hybrid DFT (HSE06) run on Am6TeO12 (No. 148) finished: calculated band gap = 1.96 eV
r²SCAN+rVV10 run on Cs4CuAgAs2 (No. 12) finished: absolute value of the nuclear quadrupole coupling constant of arsenic = 47.5 MHz, highest zero-field quadrupole resonance frequency of the As nuclei = 24.4 MHz
DFT (r2SCAN) run on CaHfAu4 (P4/mmm) finished: atomic volume = 19.5 Å³/atom
r²SCAN+U run on K2MnCl4·2H2O (No. 121) finished: average electron effective mass = 0.42 m_e